Compound  Space group  Case  Theory  Result
Pb<sub>6</sub>S<sub>3</sub>SeTe<sub>2</sub> (100)  C2/m, No. 12  13.2 Å slab  HSE06 hybrid DFT  electron affinity 3.55 eV
YScN<sub>2</sub> (110)  P4/mmm, No. 123  7.1 Å slab  PET-MAD-S 1.6 (machine-learned potential)  surface energy 1.15 J/m²